Task: estimate the r2SCAN+U result for O<sub>9</sub>Rb<sub>3</sub>ThU<sub>2</sub> (P3m1, no. 156).
Answer: net magnetic moment 0.1 μB/atom